First-principles data

crystal & symmetry & system & theory & remark & result \\
\hline
MnNi$_6$Ga & P$\bar{6}$m2 & - & PET-OMat-S (machine-learned potential) & - & VRH shear modulus G 69.21 GPa; Young's modulus (Voigt–Reuss–Hill average) 182.1 GPa; stiffness matrix element C11 268.6 GPa; stiffness matrix element C12 129.3 GPa; stiffness matrix element C13 93.72 GPa; stiffness matrix element C33 306.7 GPa \\
Sc$_2$PtAl$_4$Sn$_2$ & I4/mmm & - & SevenNet-0 (machine-learned potential) & - & VRH shear modulus G 15.67 GPa; Young's modulus (Voigt–Reuss–Hill average) 44.09 GPa; stiffness matrix element C11 109.9 GPa; stiffness matrix element C12 56.54 GPa; stiffness matrix element C13 62.20 GPa; stiffness matrix element C33 128.1 GPa \\
Y3As2Bi & P-3m1 & P3m1 order with 33% unlike pairs & MACE-MPA-0 (machine-learned potential) & - & VRH shear modulus G 38.10 GPa; Young's modulus (Voigt–Reuss–Hill average) 95.81 GPa; stiffness matrix element C11 109.4 GPa; stiffness matrix element C12 33.18 GPa; stiffness matrix element C13 50.52 GPa; stiffness matrix element C33 105.8 GPa \\
SrGa$_2$PtO$_6$ & R$\bar{3}$ & - & MACE-MPA-0 (machine-learned potential) & - & VRH shear modulus G 45.38 GPa; Young's modulus (Voigt–Reuss–Hill average) 118.4 GPa; stiffness matrix element C11 230.1 GPa; stiffness matrix element C12 93.19 GPa; stiffness matrix element C13 43.90 GPa; stiffness matrix element C33 135.5 GPa \\
Co1 Pt1 Ru2 Si5 & No. 156 & - & PET-OMat-S (machine-learned potential) & - & VRH shear modulus G 27.92 GPa; Young's modulus (Voigt–Reuss–Hill average) 79.37 GPa; stiffness matrix element C11 198.2 GPa; stiffness matrix element C12 170.6 GPa; stiffness matrix element C13 138.3 GPa; stiffness matrix element C33 224.6 GPa \\
NbMn$_8$Ru$_3$ & P3m1 & - & SevenNet-0 (machine-learned potential) & - & VRH shear modulus G 48.59 GPa; Young's modulus (Voigt–Reuss–Hill average) 136.1 GPa; stiffness matrix element C11 296.9 GPa; stiffness matrix element C12 177.3 GPa; stiffness matrix element C13 191.8 GPa; stiffness matrix element C33 357.0 GPa \\
Ti$_4$NbMoNi$_2$ & P4/mmm & - & SevenNet-l3i5 (machine-learned potential) & - & VRH shear modulus G 24.02 GPa; Young's modulus (Voigt–Reuss–Hill average) 68.52 GPa; stiffness matrix element C11 202.8 GPa; stiffness matrix element C12 135.3 GPa; stiffness matrix element C13 147.3 GPa; stiffness matrix element C33 152.3 GPa \\
monoclinic CaC$_2$-II & - & - & DFT-PBEsol & - & VRH shear modulus G 17.84 GPa; Young's modulus (Voigt–Reuss–Hill average) 48.27 GPa; Poisson's ratio (Voigt–Reuss–Hill average) 0.353; longitudinal sound speed in the polycrystalline material 5.866 km s⁻¹; speed of sound (shear waves, polycrystal) 2.795 km s⁻¹ \\
Cu$_7$Cd & Fm$\bar{3}$m & - & SevenNet-0 (machine-learned potential) & - & VRH shear modulus G 28.42 GPa; Young's modulus (Voigt–Reuss–Hill average) 78.70 GPa; stiffness matrix element C11 133.2 GPa; stiffness matrix element C12 104.1 GPa; stiffness matrix element C44 44.39 GPa; Poisson's ratio (Voigt–Reuss–Hill average) 0.385 \\
CrOF$_2$ & P4/mmm & - & MACE-MPA-0 (machine-learned potential) & not the ground state & VRH shear modulus G 69.73 GPa; Young's modulus (Voigt–Reuss–Hill average) 162.3 GPa; stiffness matrix element C11 239.4 GPa; stiffness matrix element C12 28.41 GPa; stiffness matrix element C13 -18.35 GPa; stiffness matrix element C33 262.7 GPa \\
Ba$_6$ZrO$_8$ & Fm$\bar{3}$m & - & DFT (r2SCAN) & - & VRH shear modulus G 41.81 GPa; Young's modulus (Voigt–Reuss–Hill average) 106.9 GPa; stiffness matrix element C11 138.5 GPa; stiffness matrix element C12 51.24 GPa; stiffness matrix element C44 40.64 GPa \\
MoCo5Pt6 & Immm & - & EAM (force field) & - & VRH shear modulus G 64.26 GPa; Young's modulus (Voigt–Reuss–Hill average) 176.7 GPa; Poisson's ratio (Voigt–Reuss–Hill average) 0.375; longitudinal sound speed in the polycrystalline material 4.445 km s⁻¹; speed of sound (shear waves, polycrystal) 1.990 km s⁻¹; θ$_D$^el 282.0 K \\